Calculated properties

Ba3Ge2B6O16 (space group P-1) by r2SCAN meta-GGA => rate of change of band-gap energy with temperature at 300 K -1.41 meV/K, zero-point renormalization of the band gap -858 meV, total bandgap shift (zero-point + thermal) at 300 K -1132 meV, temperature-induced bandgap shift from 0 K to 300 K -274 meV, average high-frequency dielectric constant ε∞ 3.00